With DFT-r2SCAN, we obtain for spinel MgSc2Se4 (Fd-3m) a vibrational free energy at 50 K of 31 meV/atom, a vibrational free energy at 100 K of 27 meV/atom, a vibrational free energy at 200 K of 8 meV/atom, a vibrational free energy at 298 K of -22 meV/atom, a vibrational free energy at 600 K of -156 meV/atom and a vibrational free energy at 1000 K of -393 meV/atom.